First-principles data

Crystal	Space group	System	Functional	Remark	Result
Ca3 La1 Ni2	C2/m, monoclinic	-	r2SCAN	-	maximum local magnetic moment 0.11 μ_B; saturation magnetisation μ_0M_s 0.00 T; spin polarization ratio at the Fermi energy (absolute value) 4 %; energetic preference for ferromagnetism over the lowest-lying alternative ordering 8 meV per magnetic atom
Cr2 O9 Sc4	P3̄c1, trigonal	temperature: 300	Boltzmann equation in r2SCAN	without scattering by spins	κ_l,avg (300 K, phonon BTE, r2SCAN) 13.64 W/mK; minimum over directions of the r2SCAN lattice thermal conductivity (LTC) at room temperature 13.46 W/mK; lattice thermal conductivity anisotropy κ_max/κ_min at room temperature (r2SCAN) 1.04